PBEsol predicts that Cs2PbF2At2 [I4/mmm] (P = 1.5 GPa) has a theoretical band gap of 2.50 eV.
r²SCAN predicts that HfTi2Sn [Pmmm] has a theoretical band gap of 0.00 eV.